First-principles data

tetragonal Ba3PtO4 (I4/mmm), under biaxial strain of +0.5% in the (001) plane | LDA | E(ε) − E(0) 0.944 meV atom⁻¹ | average of the two in-plane principal stresses (tension taken as positive) 1.725 GPa
GaInAsSb (P3m1), +1.5% biaxial strain in the (11-20) plane, other dimensions held | PET-MAD-S 1.6 (machine-learned potential) | E(ε) − E(0) 4.752 meV atom⁻¹ | average of the two in-plane principal stresses (tension taken as positive) 1.729 GPa
hexagonal Mg3ZnO4 (P-6m2), under biaxial strain of +1.5% in the (0001) plane | PET-OMat-S (machine-learned potential) | E(ε) − E(0) 3.490 meV atom⁻¹ | average of the two in-plane principal stresses (tension taken as positive) 3.113 GPa
Ba5Ta4O15 (P-3m1), +1% biaxial strain in the (0001) plane | r²SCAN | E(ε) − E(0) 2.506 meV atom⁻¹ | average of the two in-plane principal stresses (tension taken as positive) 2.731 GPa
In2Ga4AlP7 (Imm2), +2% uniaxial strain along [100] | GFN1-xTB (tight binding) | E(ε) − E(0) 2.563 meV atom⁻¹ | uniaxial stress (+ tensile, − compressive) 1.770 GPa
Cd2MgHg2ZnS6 (Cm), -3% biaxial strain in the (001) plane | PBEsol | E(ε) − E(0) 10.39 meV atom⁻¹ | average of the two in-plane principal stresses (tension taken as positive) -2.383 GPa
orthorhombic K2Na2MgZn3P4 (Fmm2), +2% [100] uniaxial strain | LDA | E(ε) − E(0) 2.183 meV atom⁻¹ | uniaxial stress (+ tensile, − compressive) 1.702 GPa
rhombohedral Sb4Se3 (R-3m), -2% [1-100] uniaxial strain | optPBE-vdW | E(ε) − E(0) 2.040 meV atom⁻¹ | uniaxial stress (+ tensile, − compressive) -1.064 GPa
orthorhombic HfMoGe (Pnma), (100)-plane biaxial strain: +4.5%, cell clamped out of plane | SevenNet-l3i5 (machine-learned potential) | E(ε) − E(0) 74.63 meV atom⁻¹ | average of the two in-plane principal stresses (tension taken as positive) 13.71 GPa
orthorhombic MgSiN2 (Pna2_1), +2.4% [100] uniaxial strain | r²SCAN | E(ε) − E(0) 4.951 meV atom⁻¹ | uniaxial stress (+ tensile, − compressive) 6.308 GPa
rhombohedral KLaS2 (R-3m), uniaxial [1-100] strain of +3%, laterally clamped | PBEsol+D3 | E(ε) − E(0) 6.494 meV atom⁻¹ | uniaxial stress (+ tensile, − compressive) 2.426 GPa
trigonal Pb3Sn3S2Se4 (P-3m1), uniaxial [1-100] strain of +2.25%, laterally clamped | HISS+SOC | E(ε) − E(0) 4.204 meV atom⁻¹ | uniaxial stress (+ tensile, − compressive) 1.888 GPa
orthorhombic Ba3Sn2O7 (Cmmm), under biaxial strain of -1% in the (001) plane | MACE-MPA-0+D3(BJ) (machine-learned potential) | E(ε) − E(0) 1.917 meV atom⁻¹ | average of the two in-plane principal stresses (tension taken as positive) -2.023 GPa
monoclinic MgZnCd2Te4 (Cm), under biaxial strain of +3% in the (010) plane | LDA | E(ε) − E(0) 13.41 meV atom⁻¹ | average of the two in-plane principal stresses (tension taken as positive) 2.320 GPa
trigonal CaMg5P4 (P-3m1), under biaxial strain of +2.4% in the (0001) plane | PBEsol+D3 | E(ε) − E(0) 10.41 meV atom⁻¹ | average of the two in-plane principal stresses (tension taken as positive) 3.265 GPa
tetragonal RbMgH2F (P4/mmm), uniaxial [110] strain of +2.25%, laterally clamped | r²SCAN | E(ε) − E(0) 1.938 meV atom⁻¹ | uniaxial stress (+ tensile, − compressive) 1.970 GPa